r²SCAN+D3(BJ) gives trigonal GaAlTi$_4$O$_2$ (P$\bar{3}$m1) (2:2 superlattice) an average DOS within approximately ±0.4 eV of the Fermi level of 0.581 states/eV per atom.

r²SCAN gives ordered CdTe0.5S0.5Se2 (C2/m) (1 + 1 superlattice) an average DOS within approximately ±0.4 eV of the Fermi level of 0.154 states/eV per atom.

MGGAC predicts that rhombohedral RhZr$_3$Hf$_2$ (R$\bar{3}$m) has an average DOS within approximately ±0.4 eV of the Fermi level of 1.088 states/eV per atom.

LDA gives monoclinic PtNiGe$_4$ (P2/m) (1:1 superlattice) an average DOS within approximately ±0.4 eV of the Fermi level of 0.393 states/eV per atom.

SCAN+rVV10 predicts that hexagonal niobium(III) nitride (NbN) (P$\bar{6}$2m) has an average DOS within approximately ±0.4 eV of the Fermi level of 0.154 states/eV per atom.

HSE06 gives cubic IrMo$_3$ (Pm$\bar{3}$n) an average DOS within approximately ±0.4 eV of the Fermi level of 0.900 states/eV per atom.

OFR2 gives MoWNi6 (P4/mmm) (1 + 1 superlattice) an average DOS within approximately ±0.4 eV of the Fermi level of 1.528 states/eV per atom.

PBEsol predicts that A15 Ta$_3$Ge (Pm$\bar{3}$n) has an average DOS within approximately ±0.4 eV of the Fermi level of 0.957 states/eV per atom.

r²SCAN+D3(BJ) predicts that monoclinic ZrHfI$_4$Cl$_2$ (C2) (1:1 superlattice) (remark: doubtful: the cell's symmetry or starting geometry may have kept it from a lower structure) has an average DOS within approximately ±0.4 eV of the Fermi level of 0.431 states/eV per atom.

r²SCAN-L predicts that trigonal BiZn$_2$CdSb (P$\bar{3}$m1) (2:2 superlattice) has an average DOS within approximately ±0.4 eV of the Fermi level of 0.306 states/eV per atom.

r²SCAN gives orthorhombic CoW (Pmma) an average DOS within approximately ±0.4 eV of the Fermi level of 0.852 states/eV per atom.

PBEsol gives orthorhombic zirconium monogermanide (ZrGe) (Pnma) an average DOS within approximately ±0.4 eV of the Fermi level of 0.313 states/eV per atom.